DFT results

Q: What does PBEsol ΔSCF on r2SCAN+rVV10 geometries give for a surface O atom (bonded to 3 Zn; 2.7 Å below the adsorbate-free surface's top heavy atom) beside intact adsorbed SiMe3Cl on wurtzite ZnO(10-10) bearing 11.9 F per nm² after fluorination (coverage 0.75 × 10¹⁴ cm⁻²) (remark: its lab check passed, but had no case like this; the surface is metastable, as it has a lower form; at best metastable, as a reacted form is lower; a bond of the surface opens)?
A: The O 1s core ionization energy (relative to the vacuum level of the surface with no adsorbate, calibrated using one experimental peak) is 536.55 eV and the O 1s CLS relative to the substrate component is -0.64 eV.